DFT results

a-InGaO (In:Ga = 2:1), In atom (bonded to 5 O; to 6 O without the defect; 3.98 Å from the defect) at an O vacancy (charge 0; the missing O was bonded to 2 In and 1 Ga; nearest metals Ga at 1.5 Å, In at 1.9 Å, In at 2.4 Å, In at 3.2 Å and Ga at 3.3 Å) by HSE06 on r2SCAN geometries (remark: such values missed their lab check, which had only other elements; a learned potential made the glass) => C_Q(¹¹⁵In) 270 MHz
amorphous In-Zn oxide (In:Zn = 5:1), In atom (with a share of the trapped electrons; neighbours O at 2.10, 2.19 and 2.26 Å; nearest metal In at 3.26 Å; 1.86 Å from the defect) at an O vacancy (charge 0; the missing O was bonded to 4 In; nearest metals In at 1.9 Å, In at 2.3 Å, In at 2.5 Å, In at 2.7 Å and Zn at 3.1 Å) by HSE06 on r2SCAN geometries (remark: such values missed their lab check, which had only other elements; a learned potential made the glass; it may ionize in a larger cell) => C_Q(¹¹⁵In) -281 MHz, EFG tensor asymmetry 0.29